Calculated properties

A Fe atom occupying a Ga lattice site neighboring a Sn atom occupying a Ga lattice site (Fe$_\text{Ga}$–Sn$_\text{Ga}$) in GaN (0 charge state, spin-2, near-Cs symmetry) was studied in DD-PBE0 on HSE06 geometries, where its total spin population on the Fe atoms equals 3.60 electrons, its total spin population on the Ga atoms equals 0.08 electrons, its total spin population on the N atoms equals 0.33 electrons and its total spin population on the Sn atoms equals 0.00 electrons.